Calculated properties

According to ωB97X-D3(BJ), the gas-phase proton-transfer reaction Sn(CH3O)3(CH3) + CH3OH → Sn(CH3O)4 + CH4 has an activation entropy at 298 K and 1 bar (from separated reactants, singlet path) of -163.1 J/(mol K) and a zero-point contribution to the activation enthalpy (from separated reactants, singlet path) of -7.5 kJ/mol.
At the PBEsol on HSE06 geometries level, N on B's site in BN (F-43m) (charge -1, spin 1/2, about Cs symmetry, nucleus: N with 4 B at 1.54 to 1.57 Å, 2.38 Å from the atom with the most spin, mean of 2 alike) shows an isotropic ¹⁴N hyperfine coupling a of 8.39 MHz, an axial ¹⁴N hyperfine coupling b (A∥ = a + 2b) of 1.10 MHz, a quadrupole coupling eQVzz/h of ¹⁴N of -0.35 MHz and a net spin on the atom (in its Voronoi cell) of 0.019 electrons.
At the r2SCAN molecular dynamics level, the recoil ejection of SiH2 from the surface of H-terminated Si0.5Ge0.5(100)-(2×1) (one H per dimer atom) after addition of 2.4 HF per nm² (5.216 eV of recoil energy imparted along the outward normal to the entire SiH2 moiety, attached via 2 Si–Ge bonds with its Si lying 2.95 Å beneath the topmost atom, 1.22 nm² simulation cell, 0 K, single run) shows a force pulling the SiH2 back (at 145.3 fs) of 0.13 eV/Å, a force pulling the SiH2 back (at 178.3 fs) of 0.15 eV/Å, a force pulling the SiH2 back (at 214.3 fs) of 0.06 eV/Å, a force pulling the SiH2 back (at 253.3 fs) of 0.08 eV/Å and a force pulling the SiH2 back (at 296.8 fs) of 0.08 eV/Å.
According to HSE06 (partly with r2SCAN force constants) + T-matrix, interstitial P in diamond-cubic Ge (Fd-3m) (charge -1) (remark: not checked against measurements; rough, as its electronic state depends on the k-points; rough, as an atom is too loosely held to be harmonic) has a lowest resonant phonon-scattering frequency (sharp or broad, from the scattering phase shifts) of 1.5 THz.